First-principles data

- V_O near the a-ZrO2/a-Al2O3 interface, a-Al2O3 side, 5.2 Å from interface 2, site with 3 Al nearest neighbors: HSE06 hybrid DFT (remark: one site in one model; a metastable level; a lower structure may be missing; this method missed its lab check; includes rebonding) vertical CTL (+1 → +2) referenced to the VBM of a-ZrO2 0.99 eV, Franck-Condon shift in the final state of the +1 → +2 charge transition 3.10 eV, ΔQ (+2/+1) 12.7 amu^½ Å